Simulation summary

When a neutral Pd interstitial in Sc3Pd2Zn3 [P-62m] (24-atom cell, from the pure elements) is calculated with hybrid DFT (HSE06) (remark: doubtful: it includes the strain energy of another functional's geometry), the energy of formation is -1.58 eV.
We ran PET-OMAD-S (machine-learned potential) on a neutral Sn-on-Si antisite in SnSiGe2 [P-4m2] (32-atom cell, from the pure elements) and found that its energy of formation is 0.01 eV.
We ran DFT-LDA on a neutral O vacancy (site 1 of 8) in magnesium zinc tungsten oxide (MgZn3W4O16) [P2, No. 3] (24-atom cell, chemical potentials of the pure elements) (remark: doubtful: it includes the strain energy of another functional's geometry) and found that its energy of formation is 6.94 eV.
When a neutral Bi vacancy (11-fold site) in Mg8Pt2Bi3 [Cmmm] (26-atom cell, from the pure elements) is calculated with SevenNet-0 (machine-learned potential), the energy of formation is 0.81 eV.
We ran DFT (PBEsol) on a neutral Hf vacancy (site 3 of 3) in Hf6C5 [R-3m] (33-atom cell, C-rich) and found that its energy of formation is 3.85 eV.
When a neutral H interstitial in Hf3Cu4Si4 [C2/m] (33-atom cell, from the pure elements) is calculated with DFT (r2SCAN), the energy of formation is 0.68 eV.
We ran r2SCAN+SOC on a neutral Sc interstitial in Sc5Sb4Bi [Immm, No. 71] (30-atom cell, chemical potentials of the pure elements) (remark: doubtful: it includes the strain energy of another functional's geometry) and found that its energy of formation is 2.74 eV.
We ran DFT (PBEsol) on a neutral Al vacancy (site 4 of 9) in intermetallic Pt5NiAl9 [P3m1, No. 156] (45-atom cell, chemical potentials of the pure elements) and found that its energy of formation is 2.40 eV.
When a neutral Pt antisite on the Si site (5-fold site) in calcium platinum gallium silicide (Ca2Pt4GaSi3) [P-4m2, No. 115] (40-atom cell, chemical potentials of the pure elements) is calculated with DFT (r2SCAN), the energy of formation is 1.22 eV.
We ran HSE06+D3(BJ) on a neutral In vacancy (site 2 of 6) in In6TeS2Se3 [Cm, No. 8] (36-atom cell, chemical potentials of the pure elements) (remark: doubtful: it includes the strain energy of another functional's geometry) and found that its energy of formation is 3.06 eV.
When a neutral Al vacancy in intermetallic Zr6FeAl2 [P-62m, No. 189] (27-atom cell, chemical potentials of the pure elements) is calculated with DFT (r2SCAN), the energy of formation is 2.79 eV.
When a neutral Ge antisite on the Si site (next to 2 Ge, 4 Mo, 4 Ru and 4 Si) in Ru3Mo2Si3Ge2 [P2/m, No. 10] (30-atom cell, chemical potentials of the pure elements) is calculated with DFT (r2SCAN), the energy of formation is 0.65 eV.
We ran DFT (PBEsol) on a neutral Hf vacancy in hafnium titanium germanide (HfTi2Ge2) [P4/mbm, No. 127] (30-atom cell, chemical potentials of the pure elements) and found that its energy of formation is 3.15 eV.
When a neutral Ge antisite on the Al site in cobalt aluminum germanide (Co2Al2Ge) [P-3m1, No. 164] (30-atom cell, chemical potentials of the pure elements) is calculated with mBEEF (remark: doubtful: it includes the strain energy of another functional's geometry), the energy of formation is 0.30 eV.
When a neutral N vacancy (site 4 of 4) in zirconium titanium nitride (Zr7TiN8) [P4/mmm, No. 123] (32-atom cell, chemical potentials of the pure elements) is calculated with PET-MAD-S 1.6 (machine-learned potential), the energy of formation is 3.02 eV.
We ran DFT (r2SCAN) on a neutral Sc vacancy in ScAsS [P4/nmm, No. 129] (48-atom cell, chemical potentials of the pure elements) (remark: doubtful) and found that its energy of formation is 6.62 eV.
When a neutral Cd vacancy (site 2 of 4) in HgCd4SSe4 [Imm2, No. 44] (30-atom cell, chemical potentials of the pure elements) is calculated with DFT (r2SCAN), the energy of formation is 4.03 eV.
When a neutral In vacancy in ScInAl2N4 [P3m1] (32-atom cell, from the pure elements) is calculated with DFT (PBEsol), the energy of formation is 6.05 eV.
When a neutral Zr vacancy in zirconium aluminum nitride (Zr2AlN) [R-3m, No. 166] (52-atom cell, chemical potentials of the pure elements) is calculated with optB88-vdW (remark: doubtful: it includes the strain energy of another functional's geometry), the energy of formation is 2.98 eV.
When a neutral Zn vacancy (site 4 of 4) in intermetallic LaAg4Zn8 [C2/m, No. 12] (26-atom cell, chemical potentials of the pure elements) is calculated with hybrid DFT (HSE06) (remark: doubtful: it includes the strain energy of another functional's geometry), the energy of formation is 0.53 eV.
We ran DFT (PBEsol) on a neutral Sn antisite on the Ca site (8-fold site) in calcium tin sulfide (Ca2SnS4) [Ama2, No. 40] (28-atom cell, chemical potentials of the pure elements) and found that its energy of formation is 3.63 eV.
When a neutral Ta antisite on the W site (site 2 of 6) in intermetallic TaNbW14 [Cmmm, No. 65] (32-atom cell, chemical potentials of the pure elements) is calculated with hybrid DFT (HSE06) (remark: doubtful: it includes the strain energy of another functional's geometry), the energy of formation is -0.38 eV.
When a neutral Cu vacancy (6-fold site) in yttrium copper germanide (YCu6Ge2) [P4/mmm, No. 123] (36-atom cell, chemical potentials of the pure elements) is calculated with PET-MAD-S 1.6 (machine-learned potential), the energy of formation is 0.76 eV.
When a neutral Ar interstitial in NbSeO5 [P1] (28-atom cell, from the pure elements) is calculated with DFT (PBEsol), the energy of formation is 1.68 eV.
When a neutral Zn vacancy in intermetallic Zr2MnZn [P4/mmm, No. 123] (32-atom cell, chemical potentials of the pure elements) is calculated with hybrid DFT (HSE06) (remark: doubtful: it includes the strain energy of another functional's geometry), the energy of formation is 1.88 eV.
When a neutral Sc antisite on the Ag site in intermetallic Sc4Pd2AuAg [R-3m, No. 166] (32-atom cell, chemical potentials of the pure elements) is calculated with DFT (r2SCAN), the energy of formation is 1.16 eV.
When a neutral vanadium vacancy in intermetallic Ta2V3W [R-3m, No. 166] (24-atom cell, chemical potentials of the pure elements) is calculated with DFT (r2SCAN), the energy of formation is 3.68 eV.
We ran PET-OMat-S (machine-learned potential) on a neutral S vacancy in a sheet of Ta2CS2 (35-atom cell, chemical potentials of the pure elements) and found that its energy of formation is 1.83 eV.
We ran GAM on a neutral Pd vacancy (11-fold site) in SrPd6Sb4 [P-6m2] (33-atom cell, from the pure elements) and found that its energy of formation is 0.98 eV.
When a neutral Na vacancy in sodium bismuth titanium oxide (NaBiTi2O6) [R3, No. 146] (40-atom cell, chemical potentials of the pure elements) is calculated with DFT (r2SCAN), the energy of formation is 4.79 eV.
We ran DFT (PBEsol) on neutral H in an interstitial position in silver copper tin telluride (Ag2CuSnTe4) [I-42m, No. 121] (32-atom cell, chemical potentials of the pure elements) and found that its energy of formation is 0.46 eV.
When a neutral Al interstitial in Al4CdP4Se [R3m, No. 160] (40-atom cell, chemical potentials of the pure elements) is calculated with DFT (r2SCAN), the energy of formation is 3.72 eV.